Tersoff (force field) run on wurtzite beryllium oxide (space group P6_3mc, hexagonal) finished: total-energy difference E − E_P42/mnm = -162.8 meV/atom
r2SCAN+D3(BJ) run on niningerite (magnesium sulfide) finished: total-energy difference E − E_P42/mnm = -95.53 meV/atom
DFT-LDA run on Zr2N (space group Pnnm, orthorhombic) (remark: doubtful: it includes the strain energy of another functional's geometry) finished: total-energy difference E − E_P42/mnm = 0.01 meV/atom